Q: What does r²SCAN give for HfTiCSi (Pm)?
A: The d_min(Ti–first shell) is 2.139 Å and the longest Ti–neighbour distance in the first coordination sphere is 2.421 Å.

Q: What does HSE06 give for Hf2ZrTiO8 (C2/m)?
A: The d_min(Ti–first shell) is 1.965 Å and the longest Ti–neighbour distance in the first coordination sphere is 2.005 Å.

Task: estimate the HSE06 result for Ti2P2O9 (P21/c).
Answer: d_min(Ti–first shell) 1.702 Å and longest Ti–neighbour distance in the first coordination sphere 1.970 Å

Task: estimate the rev-vdW-DF2 result for TiMn2S6 (C2/m).
Answer: d_min(Ti–first shell) 2.410 Å and longest Ti–neighbour distance in the first coordination sphere 2.410 Å

Task: estimate the r²SCAN result for YScTi4Co2 (Pm).
Answer: d_min(Ti–first shell) 2.388 Å and longest Ti–neighbour distance in the first coordination sphere 2.417 Å

Q: What does r²SCAN give for Zr2TiMoN4 (P2/m)?
A: The d_min(Ti–first shell) is 2.155 Å and the longest Ti–neighbour distance in the first coordination sphere is 2.168 Å.

Q: What does r²SCAN give for Ti3Al7 (C2/m)?
A: The d_min(Ti–first shell) is 2.720 Å and the longest Ti–neighbour distance in the first coordination sphere is 2.927 Å.

Q: What does r²SCAN give for Ti3SnO8 (P2)?
A: The d_min(Ti–first shell) is 1.861 Å and the longest Ti–neighbour distance in the first coordination sphere is 2.151 Å.